Calculated properties

## Ge₂Si₃ in Cm, no. 8, Sb substitutional on Si (site 4 of 6), substituted fraction x = 1/18
PET-OMAD-S (machine-learned potential) results
substitution energy: 0.83 eV

## CsCdBr₃ in P6₃/mmc, no. 194, Al substitutional on Cd, substituted fraction x = 1/6
PET-OMat-S (machine-learned potential) results
substitution energy: -0.11 eV

## ζ′-Au₅Sn, Cd substitutional on Sn, substituted fraction x = 1/4
r²SCAN results
remark: doubtful
substitution energy: -0.37 eV

## andalusite (Al₂SiO₅), Sn substitutional on Al (6-fold site), substituted fraction x = 1/8
MACE-MPA-0 (machine-learned potential) results
substitution energy: 5.06 eV